First-principles data

## Ba3NbFe2S9 in P-3m1, at 1 GPa
HSE06 hybrid DFT results
net spin moment: 0.67 Bohr magnetons per atom

## K2VBr6 in Fm-3m, spins alternating (001) planes
DFT (PBEsol) results
net spin moment: 0.00 Bohr magnetons per atom

## vanadium indium oxide (V2InO6) in C2/m, +2.25% (001) biaxial strain
TM results
net spin moment: 0.11 Bohr magnetons per atom

## intermetallic CoIn4 in Im-3m
PBEsol+SOC results
net spin moment: 0.19 Bohr magnetons per atom

## Re3Pt12Ni in P4/mmm
HSE06 hybrid DFT results
net spin moment: 0.55 Bohr magnetons per atom

## chromium manganese arsenide (CrMnAs2) in Pmn2_1, +0.5% (100) biaxial strain
HSE06 hybrid DFT results
remark: doubtful: it relaxed to a cell whose proportions differ from the given one's by over 8%
net spin moment: 1.75 Bohr magnetons per atom

## MnHgF2 in C2/m, +3% biaxial strain in the (001) plane
r2SCAN meta-GGA results
net spin moment: 0.00 Bohr magnetons per atom

## D019 MoCo3, [1-100] axis strained uniaxially by -1%
DFT (PBEsol) results
net spin moment: 0.19 Bohr magnetons per atom

## GdVO4 in I41/amd, +1.5% uniaxial strain along [110], other dimensions held
DFT (PBEsol) results
net spin moment: 1.17 Bohr magnetons per atom

## SnCu3O4 in Pmm2
BEEF-vdW results
net spin moment: 0.05 Bohr magnetons per atom

## intermetallic RuNi5 in Amm2
DFT (PBEsol) results
net spin moment: 0.52 Bohr magnetons per atom

## hexagonal gadox, +0.75% (11-20) biaxial strain
DFT (PBEsol) results
net spin moment: 2.80 Bohr magnetons per atom

## manganese boride (Mn3B2) in P4/mbm, at p = 6 GPa
DFT (PBEsol) results
net spin moment: 0.72 Bohr magnetons per atom

## intermetallic Pd4Ni in R-3m, ferromagnetic configuration
BEEF-vdW results
net spin moment: 0.42 Bohr magnetons per atom

## intermetallic CoPd3Ni3 in R3m
r2SCAN meta-GGA results
net spin moment: 0.77 Bohr magnetons per atom

## magnesium iron tin oxide (MgFeSn2O6) in R3
HSE06 hybrid DFT results
net spin moment: 0.40 Bohr magnetons per atom

## Co3B in I-42m
SOGGA results
net spin moment: 0.82 Bohr magnetons per atom
observed: Co3B (Fe3C type, Pnma): saturation moment per atom 0.833 μB

## molybdenum manganese bromide (MoMnBr5) in C2/c
rMS-RPBEl results
net spin moment: 0.29 Bohr magnetons per atom

## iron nitride (Fe3N8) in R-3m, 120° magnetic order
r2SCAN meta-GGA results
net spin moment: 0.00 Bohr magnetons per atom

## intermetallic Ti2Cd3 in Fdd2
r2SCAN meta-GGA results
net spin moment: 0.58 Bohr magnetons per atom

## Mn4Ir3PtSn4 in P-43m, spins up-up-down-down
optPBE-vdW results
net spin moment: 0.00 Bohr magnetons per atom

## tantalum manganese selenide (TaMnSe5) in P2_1/m, ferromagnetic (010) planes stacked antiferromagnetically
PBEsol+SOC results
net spin moment: 0.00 Bohr magnetons per atom

## intermetallic Mn5Fe2Co3 in P4/mmm, +2% (100) biaxial strain
DFT-LDA results
net spin moment: 1.83 Bohr magnetons per atom

## strontium copper nickel fluoride (SrCu2NiF8) in P2/m
HISS results
remark: not the ground state
net spin moment: 0.33 Bohr magnetons per atom